Simulation summary

## I4/mcm W5Si3(101) on C2/c Ta2O5(100)
r2SCAN+rVV10 results
remark: this method failed a lab check: work of separation
ideal work of separation: 1.85 J/m2

## ruthenium(10-10)/ferroelectric orthorhombic zirconia(100) interface
r2SCAN+rVV10 results
remark: this method failed a lab check: work of separation
ideal work of separation: 1.71 J/m2

## yttrium fluoride (010)/silver metasilicate (011) interface
r2SCAN+rVV10 results
ideal work of separation: 0.83 J/m2
shortest interfacial contact distance: 2.26 Å
interface dipole potential: 1.08 eV

## tantalum(100)/Ir3Si(001) interface
r2SCAN+rVV10 results
ideal work of separation: 5.91 J/m2
shortest interfacial contact distance: 2.59 Å
contact potential difference (CPD): -1.44 eV

## CoO-terminated delafossite-structured PtCoO2(01−11) with a copper(001) overlayer
r2SCAN+rVV10 results
remark: this method failed its lab check
ideal work of separation: 2.39 J/m2
W_adh (upper limit 2 × metal surface energy): 2.39 J/m2
contact angle (CA): 80 deg

## palladium monosilicide (101)/antimony selenide (101) interface
r2SCAN+rVV10 results
remark: this method failed a lab check: work of separation
ideal work of separation: 0.91 J/m2

## indium monoselenide (0001) [P-6m2]/scandium vanadate (100) interface
r2SCAN+rVV10 results
ideal work of separation: 0.25 J/m2
shortest interfacial contact distance: 3.17 Å
interface dipole potential: 0.08 eV

## silver tetrafluoroaurate (101)/selenium(10-10) interface
r2SCAN+rVV10 results
ideal work of separation: 0.29 J/m2
shortest interfacial contact distance: 2.56 Å
interface dipole potential: 1.60 eV